First-principles data

DFT (LDA) run on Sc3Ni4P4 (space group C2/m), neutral P vacancy (9-fold site), 33-atom cell, from the pure elements (remark: doubtful: it includes the strain energy of another functional's geometry) finished: energy of formation = 3.44 eV
DFT-HSE06 run on Ti2Mo2C3 (space group #166), neutral Ti vacancy, 28-atom cell, from the pure elements (remark: doubtful: it includes the strain energy of another functional's geometry) finished: energy of formation = 7.95 eV